r2SCAN+rVV10 gives the reaction O-H* + RuCp2 → O-Ru(C5H5)* + CpH (RuCp2 = bis(cyclopentadienyl)ruthenium) at a full inhibitor layer of acetic acid (bound by AcOH + OH* → C2H3O2* + H2O; 3.4 per nm²) on non-crystalline SiO2 with 4.1 surface OH groups per square nanometer (1.45 nm² surface unit cell) (remark: not checked against measurements; an unconfirmed saddle; one patch of a glass that a learned potential made; the slab has a lower form) a transition-state energy (relative to the separated reactants) of 2.54 eV, an activation barrier (from the adsorbed state) of 3.22 eV and a shift of the transition-state energy by the inhibitor (inhibited less uninhibited surface, each at its best site) of 1.96 eV. r2SCAN+rVV10 predicts that the reaction [C2H3O2]* + Ru(C6H6)(chd) → [C2H3O2]Ru(C6H6)* + chd (Ru(C6H6)(chd) = (benzene)(1,3-cyclohexadiene)ruthenium) at a full inhibitor layer of acetic acid (bound by AcOH + NH2* → C2H3O2* + NH3; 4.3 per nm²) on a-Si3N4 with 4.3 NH2/nm² and 4.3 NH/nm² (1.16 nm² surface unit cell) (remark: not checked against measurements; from a constrained structure, not a true saddle; its edge-sharing tetrahedra may be unusually reactive; one patch of a glass that a learned potential made; the slab has a lower form; the true top may be higher) has a transition-state energy (relative to the separated reactants) of 2.67 eV and an activation barrier (from the adsorbed state) of 3.48 eV. optB88-vdW//r2SCAN+rVV10 gives the reaction Ru(tmm)(CO)3 → Ru(tmm)(CO)3* (between the inhibitors; Ru(tmm)(CO)3 = tricarbonyl(trimethylenemethane)ruthenium) at a full inhibitor layer of butylamine (bound by BuNH2 → C4H10N* + ½ H2; 2.5 per nm²) on clean ruthenium (0001) surface (1.57 nm² surface unit cell) (remark: not checked against measurements; the inhibitors move aside, over an unknown barrier; the top may be a constrained point on the way into the layer) a transition-state energy (relative to the separated reactants) of 0.51 eV and an activation barrier (from the adsorbed state) of 1.32 eV. ωB97M-V//r2SCAN+rVV10 predicts that the reaction O-H* + AlMe3 → O-AlMe2* + CH4 (AlMe3 = trimethylaluminium) at a full inhibitor layer of (dimethylamino)trimethylsilane (bound by SiMe3(NMe2) + H* → SiC3H9* + C2H7N; 2.7 per nm²) on non-crystalline Al2O3 with 7.2 surface OH groups per square nanometer (1.11 nm² surface unit cell) (remark: not checked against measurements; one patch of a glass that a learned potential made; the slab has a lower form) has a transition-state energy (relative to the separated reactants) of -0.28 eV, an activation barrier (from the adsorbed state) of 0.76 eV, a shift of the transition-state energy by the inhibitor (inhibited less uninhibited surface, each at its best site) of 1.06 eV, a reaction energy (from the separated reactants to the adsorbed products) of -2.53 eV and a reaction energy (from the separated reactants to the separated products) of -2.33 eV. optB88-vdW//r2SCAN+rVV10 predicts that the reaction HfCl4 → HfCl3* + Cl* at a full inhibitor layer of (dimethylamino)dimethyl(octyl)silane (bound by SiMe2(nOct)(NMe2) → SiC11H26N* + CH3*; 1.3 per nm²), less one molecule per cell, on clean tungsten (110) surface (1.48 nm² surface unit cell) (remark: not checked against measurements) has a transition-state energy (relative to the separated reactants) of -2.28 eV, an activation barrier (from the adsorbed state) of -0.02 eV, a shift of the transition-state energy by the inhibitor (inhibited less uninhibited surface, each at its best site) of 0.16 eV and a reaction energy (from the separated reactants to the adsorbed products) of -2.51 eV.